Simulation summary

## Ni2SiO4 (nickel orthosilicate) in Pnma, (100) slab
the study of adsorption in HSE06 (starting from r2SCAN's structures) results
HSE06 adsorption energy of CO: -0.01 eV

## Cs3BP2 in C2/c
HSE06+D3 results
theoretical band-gap energy: 2.54 eV

## Ag2ZnIn2S5 in Cm, Li replacing Zn
the study of a defect (r2SCAN, against HSE06's band edges) results
defect formation enthalpy at mid-gap E_F under the growth conditions most favourable to the defect: 0.05 eV

## TaO2 (tantalum dioxide) in I41/a
DFT (r2SCAN) results
volumetric mass density: 10.11 g/cm³
energy above the lowest-energy combination of other phases: 40 meV per atom
atomisation energy per atom: 7.40 eV per atom
experimental value: TaO2 (tetragonal, P42/mnm): density = 10 g/cm³ (298 K)

## 2H-tungsten diselenide in P63/mmc, temperature: 300, carriers: holes, doping: 19
DFT (r2SCAN) results
relative contribution of polar optical phonons to hole scattering in the pure crystal at room temperature: 36 %
Fröhlich scattering rate for holes in the pristine material at room temperature: 1.3 per ps
valence-band deformation potential: 3.9 eV
high-frequency dielectric constant used as input to AMSET: 11.7

## Sn8Ge7MoF48 in Fmmm
r2SCAN0 results
remark: the magnetic order is undecided
magnetization M: 0.03 μ_B/atom

## MnGaAl in Amm2
DFT (r2SCAN) results
incompressibility: 93 GPa

## BaCr2O4 in Pmmn
DFT (r2SCAN) results
ΔH_f: -2.65 eV per atom

## Sr3Mg4Si4 in Immm
OFR2 results
volumetric mass density: 3.06 g/cm³
density of states at the Fermi level: 0.11 per eV per atom

## Zn8Be7PtS16 in P1
DFT (r2SCAN) results
ΔH_f: -0.95 eV per atom

## Mg2MnF6 in P42/mnm
r2SCAN+rVV10 results
shear modulus G: 43 GPa
Young's modulus of elasticity: 113 GPa

## LaYO3 (lanthanum yttrium oxide) in Ibca, (111) slab
DFT (r2SCAN) results
IP: 5.08 eV